C dangling bond (backed by three C) near the SiO2/diamond(111) interface, 0.9 Å into the diamond from interface 2 by r²SCAN (remark: one site in one model; the same calculation in HSE06 failed its lab check on Si and SiC) -> transition level above valence band of diamond (0/-1) 2.65 eV